We ran r²SCAN on the 1/6⟨20-23⟩ partial dislocation in AlN (P6$_{3}$mc, No. 186) (Burgers vector 1/6⟨2-203⟩, line along ⟨11-20⟩, fault plane (0001), lowest core structure found, dipole array with cores 16 Å apart) (remark: not checked against measurements) and found that its core energy (core radius b, mean of the Al and N cores) is 1.630 eV/Å, its line energy (core, elastic and stacking fault parts, mean of the Al and N cores) is 2.500 eV/Å, its prelogarithmic elastic factor is 0.814 eV/Å and its excess volume per unit length (mean of the Al and N cores) is 1.5 Å³/Å.